{"formula": "Si on Al's site near the interface of amorphous Al2O3 on amorphous InGa3Zn2O8", "case": "0.3 Å into the amorphous InGa3Zn2O8 from interface 1, at a site bonded to 5 O", "xc": "r2SCAN meta-GGA", "remark": "one site in one model; shallow levels aren't counted", "equilibrium charge state over the entire bandgap of amorphous InGa₃Zn₂O₈ [e]": 1}